Calculated properties

r2SCAN on HSE06 geometries gives Pd incorporated on the Al sublattice in AlN (charge -1, spin 1, about Cs symmetry, nucleus: N with 3 Al at 1.84 to 1.85 Å and 1 Pd at 2.13 Å, 2.13 Å from the atom with the most spin, mean of 2 alike) a quadrupole coupling eQVzz/h of ¹⁴N of 1.95 MHz and a net spin on the atom (in its Voronoi cell) of 0.219 electrons.